Computed values

formula & space group & method & formation energy [eV/atom] \\
\hline
half-Heusler BiMgLi & - & r2SCAN meta-GGA & -0.54 \\
Al₂GeS & I4̄2d, no. 122 & r2SCANh & -0.52 \\